ordered W1.5Mo0.5AlC [P3m1, #156] was studied in PBEsol+DMFT, where its max. long-lived d moment (PM state) equals 0.141 μB, its largest instantaneous d-shell magnetic moment equals 1.752 μB and its quasiparticle mass renormalization equals 1.031.

Within PBEsol, La2CoNiO6 [R-3, #148] (+1.2% [11-20]/[1-100] shear strain) is found to have a net spin moment of 0.21 μB/atom.

Within WC, L12 trinickel silicide (+2.25% [110]/[001] shear strain) (remark: without LO-TO splitting) is found to have an ω_max(Γ) of 350 cm-1.

Within HSE06+BSE, ordered Cs0.5K0.5Br0.5I0.5 [R3m, #160] (+2% uniaxial strain parallel to [0001]) is found to have a refractive index at λ = 589 nm from the Bethe–Salpeter equation of 1.884.

TaNiSi4 [R-3m, #166] was studied in WC (remark: doubtful: it includes the strain energy of another functional's geometry), where its heat of formation equals -0.26 eV per atom.

Within r²SCAN+D3(BJ), K3LiO2 [Ibam] is found to have a heat of formation of -1.34 eV per atom.

FrPtF6 [R-3m] was studied in HSE06 (remark: doubtful: the cell isn't fully relaxed), where its near-Fermi-level density of states (DOS, window half-width ≈ 0.2 eV) equals 0.648 states/eV per atom, its elastic stiffness coefficient c11 equals 12.65 GPa, its elastic stiffness coefficient c12 equals 5.76 GPa, its elastic stiffness coefficient c13 equals 8.13 GPa, its elastic stiffness coefficient c33 equals 4.40 GPa and its elastic stiffness coefficient c44 equals 3.80 GPa.

Within vdW-DF-cx, SrMg2Sn2 [I4/mmm, #139] is found to have a bulk elastic modulus of 42 GPa.

GaAuBi2 [R3m, #160] was studied in N12-SX, where its near-Fermi-level density of states (DOS, window half-width ≈ 0.2 eV) equals 0.423 states/eV per atom and its avg. Fermi velocity vF equals 6.953 10⁵ m/s.

Within LDA, Ca2ZnO3 [Immm] is found to have an electron effective mass of 0.34 m_0.

Rb2LiAgThO4 [Cm, #8] was studied in r2SCAN, where its heat of formation equals -2.15 eV per atom.

Within WC, Ag5AuCu2 [I4/mmm, #139] is found to have a near-Fermi-level density of states (DOS, window half-width ≈ 0.2 eV) of 0.273 states/eV per atom.